First-principles data

Compound & Case & Theory & Remark & Result \\
\hline
non-crystalline In-Zn oxide of metal composition In:Zn = 1:1 & In atom (bonded to 5 O; 2.68 Å from the defect) at interstitial H (charge -1; as H on metal; nearest metals Zn at 1.6 Å, In at 2.0 Å, In at 2.7 Å, Zn at 2.7 Å and Zn at 2.8 Å) & HSE06 on r²SCAN geometries & such values missed their lab check, which had only other elements; a learned potential made the glass; usually not the lowest form at this charge; includes a lasting rearrangement of the glass; the sign means little, as η is near 1 & ¹¹⁵In quadrupole coupling C_Q (eQV_zz/h) -168 MHz \\
non-crystalline In-Ga oxide of metal composition In:Ga = 3:1 & In atom (bonded to 7 O; to 6 O without the defect; 3.57 Å from the defect) at an O vacancy with one H 2.3 Å away (charge -1; as H on metal; the missing O was bonded to 3 In; the metals nearest to the vacant site are In at 1.3 Å, In at 2.0 Å, In at 2.5 Å, In at 3.7 Å and In at 3.8 Å) & HSE06 on r²SCAN geometries & such values missed their lab check, which had only other elements; a learned potential made the glass; the structure isn't a minimum in HSE06; it may ionize in a larger cell; metals trap two of the electrons, and in HSE06 such forms are almost never as stable as charge +1 & ¹¹⁵In quadrupole coupling C_Q (eQV_zz/h) 143 MHz \\
amorphous InGaZnO_x (In/Ga/Zn molar ratio 4/1/1) & In atom (bonded to 5 O; 2.84 Å from the defect) at an O vacancy (charge 0; the missing O was bonded to 4 In; nearest metals In at 1.8 Å, In at 2.1 Å, In at 2.2 Å, In at 2.8 Å and In at 3.5 Å) & r²SCAN & such values missed their lab check, which had only other elements; a learned potential made the glass; includes a lasting rearrangement of the glass & ¹¹⁵In quadrupole coupling C_Q (eQV_zz/h) -204 MHz; η (EFG) 0.89 \\
amorphous-phase In2O3 & In atom (bonded to 6 O; to 5 O without the defect; 2.93 Å from the defect) at interstitial H (charge -1; as a hydroxyl; nearest metals In at 2.4 Å, In at 2.5 Å, In at 2.7 Å, In at 2.9 Å and In at 2.9 Å) & r²SCAN & such values missed their lab check, which had only other elements; a learned potential made the glass; it may ionize in a larger cell; metals trap two of the electrons, and in HSE06 such forms are almost never as stable as charge +1; includes a lasting rearrangement of the glass & ¹¹⁵In quadrupole coupling C_Q (eQV_zz/h) 155 MHz; η (EFG) 0.18 \\
non-crystalline In-Zn oxide of metal composition In:Zn = 5:1 & In atom (bonded to 5 O; to 6 O without the defect; 3.08 Å from the defect) at interstitial H (charge -1; as a hydroxyl; nearest metals In at 2.6 Å, In at 2.7 Å, In at 2.7 Å, In at 3.0 Å and In at 3.1 Å) & r²SCAN & such values missed their lab check, which had only other elements; a learned potential made the glass; it may ionize in a larger cell; metals trap two of the electrons, and in HSE06 such forms are almost never as stable as charge +1; includes a lasting rearrangement of the glass; the sign means little, as η is near 1 & ¹¹⁵In quadrupole coupling C_Q (eQV_zz/h) 182 MHz; η (EFG) 0.91 \\
amorphous InGaZnO_x (In/Ga/Zn molar ratio 2/1/1) & In atom (bonded to 6 O; 3.21 Å from the defect) at an O vacancy holding two H (charge +2; as one H on metal and a hydroxyl; the missing O was bonded to 1 In, 2 Ga and 1 Zn; nearest metals Ga at 1.7 Å, Zn at 2.0 Å, In at 2.2 Å, Ga at 2.9 Å and In at 3.8 Å) & LAK on r²SCAN geometries & such values missed their lab check, which had only other elements; a learned potential made the glass & ¹¹⁵In quadrupole coupling C_Q (eQV_zz/h) 96 MHz \\
amorphous InGaZnO_x (In/Ga/Zn molar ratio 10/1/1) & In atom (bonded to 5 O; to 6 O without the defect; 2.31 Å from the defect) at an O vacancy (charge 0; the missing O was bonded to 2 In and 1 Ga; nearest metals Ga at 1.5 Å, In at 1.6 Å, In at 2.3 Å, In at 3.2 Å and In at 3.5 Å) & HSE06 on r²SCAN geometries & such values missed their lab check, which had only other elements; a learned potential made the glass & ¹¹⁵In quadrupole coupling C_Q (eQV_zz/h) 243 MHz \\
amorphous InGaZnO_x (In/Ga/Zn molar ratio 2/3/1) & In atom (bonded to 5 O; to 6 O without the defect; 3.01 Å from the defect) at interstitial H (charge -1; as a hydroxyl; nearest metals Ga at 2.3 Å, Ga at 2.4 Å, In at 2.7 Å, In at 2.8 Å and In at 3.0 Å) & LAK on r²SCAN geometries & such values missed their lab check, which had only other elements; a learned potential made the glass; metals trap two of the electrons, and in HSE06 such forms are almost never as stable as charge +1; includes a lasting rearrangement of the glass & ¹¹⁵In quadrupole coupling C_Q (eQV_zz/h) 329 MHz \\
amorphous InGaZnO_x (In/Ga/Zn molar ratio 3/2/1) & In atom (bonded to 5 O and 1 H; to 6 O without the defect; 2.16 Å from the defect) at an O vacancy holding one H (charge +1; as H on metal; the missing O was bonded to 2 In and 1 Ga; nearest metals Ga at 1.8 Å, In at 2.2 Å, In at 2.3 Å, In at 3.6 Å and Ga at 3.7 Å) & HSE06 on r²SCAN geometries & such values missed their lab check, which had only other elements; a learned potential made the glass & ¹¹⁵In quadrupole coupling C_Q (eQV_zz/h) -242 MHz \\
non-crystalline In-Zn oxide of metal composition In:Zn = 1:3 & In atom (bonded to 6 O; 3.69 Å from the defect) at interstitial H (charge -1; as a hydroxyl; nearest metals Zn at 2.3 Å, Zn at 2.4 Å, Zn at 2.4 Å, In at 2.7 Å and Zn at 2.8 Å) & HSE06 on r²SCAN geometries & such values missed their lab check, which had only other elements; a learned potential made the glass; it may ionize in a larger cell; metals trap two of the electrons, and in HSE06 such forms are almost never as stable as charge +1; includes a lasting rearrangement of the glass & ¹¹⁵In quadrupole coupling C_Q (eQV_zz/h) 323 MHz \\
InGaZnO4 in a low-density amorphous state at 5.53 g/cm³ & In atom (bonded to 5 O; 2.81 Å from the defect) at an O vacancy with one H 3.2 Å away (charge -1; as H on metal; the missing O was bonded to 3 In and 1 Ga; the metals nearest to the vacant site are Zn at 1.4 Å, In at 1.8 Å, In at 2.3 Å, Ga at 3.0 Å and Ga at 3.5 Å) & HSE06 on r²SCAN geometries & such values missed their lab check, which had only other elements; a learned potential made the glass; metals trap two of the electrons, and in HSE06 such forms are almost never as stable as charge +1; includes a lasting rearrangement of the glass; the sign means little, as η is near 1 & ¹¹⁵In quadrupole coupling C_Q (eQV_zz/h) -205 MHz \\
non-crystalline In-Zn oxide of metal composition In:Zn = 1:2 & In atom (bonded to 5 O at 2.08 to 2.25 Å), defect-free, quenched sample 5 & LAK on r²SCAN geometries & such values missed their lab check, which had only other elements; a learned potential made the glass & ¹¹⁵In quadrupole coupling C_Q (eQV_zz/h) 243 MHz \\
non-crystalline In-Zn oxide of metal composition In:Zn = 2:1 & In atom (bonded to 5 O; 3.88 Å from the defect) at an O vacancy (charge 0; the missing O was bonded to 4 In; nearest metals In at 1.7 Å, In at 2.4 Å, In at 2.5 Å, In at 2.8 Å and Zn at 3.7 Å) & r²SCAN & such values missed their lab check, which had only other elements; a learned potential made the glass; includes a lasting rearrangement of the glass; the sign means little, as η is near 1 & ¹¹⁵In quadrupole coupling C_Q (eQV_zz/h) 153 MHz; η (EFG) 0.92 \\
amorphous InGaZnO_x (In/Ga/Zn molar ratio 5/1/3) & In atom (bonded to 5 O and 1 H; to 5 O without the defect; 2.07 Å from the defect) at an O vacancy holding one H (charge -1; as H on metal; the missing O was bonded to 3 In and 1 Zn; nearest metals In at 1.6 Å, In at 2.0 Å, Zn at 2.1 Å, In at 2.7 Å and In at 3.4 Å) & r²SCAN & such values missed their lab check, which had only other elements; a learned potential made the glass; it may ionize in a larger cell; metals trap two of the electrons, and in HSE06 such forms are almost never as stable as charge +1 & ¹¹⁵In quadrupole coupling C_Q (eQV_zz/h) -132 MHz; η (EFG) 0.61 \\
non-crystalline In-Ga oxide of metal composition In:Ga = 1:1 & In atom (with a share of the trapped electrons; neighbours O at 2.10, 2.13, 2.15 and 2.18 Å; nearest metal In at 2.93 Å; 1.54 Å from the defect) at an O vacancy with one H 3.7 Å away (charge -1; as H on metal; the missing O was bonded to 1 In and 2 Ga; the metals nearest to the vacant site are In at 1.5 Å, In at 2.0 Å, In at 2.4 Å, In at 3.3 Å and Ga at 3.3 Å) & HSE06 on r²SCAN geometries & such values missed their lab check, which had only other elements; a learned potential made the glass; it may ionize in a larger cell; metals trap two of the electrons, and in HSE06 such forms are almost never as stable as charge +1 & ¹¹⁵In quadrupole coupling C_Q (eQV_zz/h) 233 MHz; η (EFG) 0.79 \\
amorphous InGaZnO_x (In/Ga/Zn molar ratio 5/1/6) & In atom (bonded to 4 O; to 6 O without the defect; 2.23 Å from the defect) at an O vacancy holding one H (charge -1; as H on metal; the missing O was bonded to 4 In; nearest metals In at 1.5 Å, In at 2.1 Å, In at 2.2 Å, In at 2.5 Å and Zn at 3.7 Å) & HSE06 on r²SCAN geometries & such values missed their lab check, which had only other elements; a learned potential made the glass; it may ionize in a larger cell; metals trap two of the electrons, and in HSE06 such forms are almost never as stable as charge +1 & ¹¹⁵In quadrupole coupling C_Q (eQV_zz/h) -269 MHz \\